Calculated properties

At the HSE06@PBE level, a sheet of In2SeS (P63mc) (1 layer) shows a calculated band-gap energy of 2.5 eV.
When bulk Sb2Se3 (orthorhombic, Pnma) is measured, the smallest direct gap is 1.17 eV (298 K). According to PBE+D3(BJ), a two-dimensional structure of orthorhombic antimony selenide (Pnma) (1-layer) has a calculated E_g^dir of 0.859 eV.
According to PBEsol, anhydrite-type ClNaO₄(0 0 1) (thickness t = 3.6 Å) has an ionization potential (IP) of 7.4 eV.
At the revTPSS level, a two-dimensional structure of MoSSe₂Te₃W₂ (remark: doubtful) shows an electron effective mass of 0.53 m_0.
According to PBE, hexagonal tungsten dinitride(112̄0) (P6₃/mmc) (thickness t = 8.7 Å) has a calculated band-gap energy of 0.0 eV.
According to LDA, a two-dimensional structure of rhombohedral cadmium chloride (R3̄m) (1-layer) has an ionization potential (IP) of 8.1 eV.
At the r2SCAN level, hexagonal N₂TaW (P6̄m2) shows an a-axis lattice constant of 2.903 Å, a lattice parameter c of 5.770 Å, a density of 15.49 g cm⁻³, a ⟨d_NN⟩ of 2.205 Å and a shortest interatomic distance of 2.200 Å.
According to PBE, trigonal GeSi (P3̄m1) has a volume of 22 Å3/atom.